DFT results

Task: estimate the DFT (r2SCAN) result for kotoite (Mg3(BO3)2).
Answer: energy of formation -2.9 eV per atom

Q: What does r2SCAN+rVV10 give for C12H16K2MgN12O16 (C2/m)?
A: The electrons per atom (filled shells, K 3p) is 6.0, the band centre from the valence band top (filled shells, K 3p) is -10.39 eV, the electrons per atom (filled shells, C 2p) is 1.8, the band centre from the valence band top (filled shells, C 2p) is -6.34 eV, the electrons per atom (filled shells, O 2p) is 4.8 and the band centre from the valence band top (filled shells, O 2p) is -2.78 eV.

Q: What does r2SCAN+rVV10 give for Sr6Te5 (#12)?
A: The elastic constant (C44) is 24.6 GPa, the elastic constant (C55) is 25.6 GPa, the elastic constant (C66) is 19.5 GPa, the elastic constant (C15) is -7.9 GPa, the elastic constant (C25) is 7.2 GPa and the elastic constant (C35) is -0.1 GPa.

Q: What does DFT (r2SCAN) give for YScGa2 (#38)?
A: The states at the Fermi level per eV per atom of its element (Y 4d) is 0.80, the states at the Fermi level per eV per atom of its element (Sc 3d) is 1.01, the states at the Fermi level per eV per atom of its element (Ga 4s) is 0.009 and the states at the Fermi level per eV per atom of its element (Ga 4p) is 0.26.

Task: estimate the DFT (r2SCAN) result for BiAlO3 (#140).
Answer: electrons per atom (filled shells, Bi 6s) 1.8, band centre from the valence band top (filled shells, Bi 6s) -8.46 eV, electrons per atom (filled shells, Bi 6p) 1.2, band centre from the valence band top (filled shells, Bi 6p) -3.90 eV, electrons per atom (filled shells, Al 3p) 0.7 and band centre from the valence band top (filled shells, Al 3p) -4.76 eV

Q: What does DFT (r2SCAN) give for Ta5Nb4Rh2 (#12)?
A: The elastic constant (C11) is 308 GPa, the elastic constant (C12) is 177 GPa, the elastic constant (C13) is 153 GPa, the elastic constant (C22) is 309 GPa, the elastic constant (C23) is 151 GPa and the elastic constant (C33) is 325 GPa.

Q: What does DFT (r2SCAN) give for Mg16GaAl12 (#8)?
A: The elastic constant (C44) is 35.8 GPa, the elastic constant (C55) is 20.5 GPa, the elastic constant (C66) is 21.6 GPa, the elastic constant (C15) is -0.3 GPa, the elastic constant (C25) is 0.5 GPa and the elastic constant (C35) is -2.8 GPa.

Task: estimate the DFT (r2SCAN) result for Sc3Re2Si4 (#15).
Answer: shear modulus 87.3 GPa, Young's modulus 220 GPa, Poisson ratio 0.26, density 7.06 g/cm³, hydrostatic bulk modulus 150 GPa and universal anisotropy index 0.27

Q: What does DFT (r2SCAN) give for Sc6GaP2 (#71)?
A: The volume is 20 Å³ per atom.

Task: estimate the DFT (r2SCAN) result for Hf2Nb2Pd (#139).
Answer: bulk modulus 155 GPa

Task: estimate the DFT (r2SCAN) result for SrY2In2 (#127).
Answer: states at the Fermi level per eV per atom of its element (Sr 4d) 0.44, states at the Fermi level per eV per atom of its element (Y 4d) 0.76, states at the Fermi level per eV per atom of its element (In 5s) 0.014 and states at the Fermi level per eV per atom of its element (In 5p) 0.25

Q: What does r2SCAN+rVV10 give for Rb2Y2NpS6 (#12)?
A: The hole mass (along a) is 3.5 m_e and the hole mass (along b) is 38 m_e.

Q: What does DFT (r2SCAN) give for Sc4CoNi3 (P4/mmm)?
A: The theoretical band gap is 0.0 eV.

Q: What does DFT (r2SCAN) give for Ca2Ga2Al (#12)?
A: The unscreened plasma energy of free electrons is 3.14 eV, the least unscreened plasma energy over polarisations is 2.23 eV, the lowest plasmon is 12.68 eV, the plasmonic quality −ε1/ε2 at 633 nm is 0.03, the sunlight absorbed by an opaque piece is 44 % and the daylight through a 10 nm film is 22 %.

Q: What does r2SCAN+U+rVV10 give for KAgNiCl6 (#149)?
A: The nearest neighbours (Ni–Cl) is 2.40 Å, the nearest neighbours (Ag–Cl) is 2.50 Å and the nearest neighbours (K–Cl) is 3.07 Å.

Q: What does DFT (r2SCAN) give for La5MgCu4 (#123)?
A: The shear modulus is 18.9 GPa, the Young's modulus is 50.2 GPa, the Poisson ratio is 0.33, the density is 6.29 g/cm³, the hydrostatic bulk modulus is 48.5 GPa and the universal anisotropy index is 0.30.